With r²SCAN, we obtain for yttrium cobalt silicide (Y4Co7Si6) (Im-3m) a net magnetic moment of 0.03 μB per atom.